Calculated properties

Within r2SCAN meta-GGA, the antiperovskite Ca3GeN (100) surface (top layer CaGe, then Ca2N) is found to have a work function of 3.4 eV.
Within r2SCAN meta-GGA, the (001) surface of HoMn2Ge2 [I4/mmm] (ending in half a plane of Ho over Ge and 2 Mn) is found to have a surface energy of 1.2 J/m2.
Cu vacancy in SrCuInS3 [P21/m] (in the growth that favours it most) was studied in r²SCAN with HSE06 band edges (remark: further charges may be stable), where its formation energy with Fermi level at valence band top (charge -1) equals 0.61 eV.
the LaPdTl (10-10) surface [P-62m] (top layer a half-occupied layer of LaPdTl, then Tl) was studied in r2SCAN meta-GGA, where its outer atoms move out from slab middle (Pd) equals -0.40 Å, its outer atoms move out from slab middle (Tl) equals 0.18 Å and its outer atoms move out from slab middle (La) equals -0.30 Å.
Within HSE06 hybrid DFT, F on O's site in hexagonal InGaO3 [P63/mmc] (site 4f at 1/3 2/3 0.09) is found to have a transition level above valence band (+1/0) of 3.25 eV and a transition level below conduction band (+1/0) of 0.02 eV.
Within r²SCAN with HSE06 band edges, Sr on Sc's site in SrSc2O4 [Pnma] (site 4c at 0.07 0.25 0.39) (remark: further charges may be stable) is found to have a unpaired electrons (charge 0) of 1 and a unpaired electrons (charge -1) of 0.00.
Within r2SCAN meta-GGA, the (10-11) surface of InTaSe2 [P-6m2] (ending in In over Se and, on the other side, ending in Ta over Se) is found to have a mean surface energy of 0.69 J/m² and a mean tensile surface stress averaged over directions of -0.2 N/m.
Within r²SCAN with HSE06 band edges, substitutional Pr on the Sr site in SrZnPF [P4/nmm] (growth conditions giving the lowest defect formation energy) (remark: further charges may be stable) is found to have a formation energy with Fermi level at valence band top (charge +1) of -0.81 eV and a formation energy with Fermi level at valence band top (charge 0) of 0.89 eV.
the PrCuPb (0001) surface [P63/mmc] (top layer a half-occupied layer of Pr, then CuPb) was studied in r2SCAN meta-GGA, where its work function equals 2.2 eV.
Within HSE06 hybrid DFT, Cu on Ga's site next to O on As's site in zinc-blende GaAs [F-43m] (remark: the host may rearrange around O_As(-1)) is found to have a binding energy (positive if they attract) (Fermi level at the conduction band's bottom) of 0.52 eV.
Within r2SCAN meta-GGA, the CaGa2S4 (001) surface [Fddd] (top layer a half-occupied layer of Ca, then S, Ga2S2, S, Ca and S, from the bulk band edges) is found to have an ionization potential of 5.0 eV.
Within r2SCAN meta-GGA, the Ba9In4N (001) surface [I4/m] (top layer Ba9In4N, then Ba9In4N) is found to have an outer atoms move out from slab middle (In) of -0.20 Å and an outer atoms move out from slab middle (N) of -0.26 Å.
Within r2SCAN meta-GGA, the (100) surface of Sc2O2(SeO3) [P21/c] (ending in O over Se) is found to have an outer atoms move out from slab middle (O) of -0.70 Å.
Within r2SCAN meta-GGA, Ir at infinite dilution in orthorhombic PtSi (remark: it replaces Pt; with a chemical potential of -1.38 eV for the replaced atom) is found to have a heat of solution from its element of -1.82 eV.
MoO(P2O7) [C2/m] was studied in r²SCAN+rVV10, where its exfoliation energy equals 17.5 meV/Å², its exfoliation energy equals 28 meV/atom, its layer ionisation energy equals 8.21 eV, its layer electron affinity equals 6.45 eV and its layer thickness between outermost nuclei equals 7.88 Å.
The (010) surface of LiAlCl4 [P21/c] (ending in 2 Cl (out of AlCl3) over AlCl (out of AlCl3) and Cl) was studied in r2SCAN meta-GGA, where its calculated gap at face equals 6.40 eV.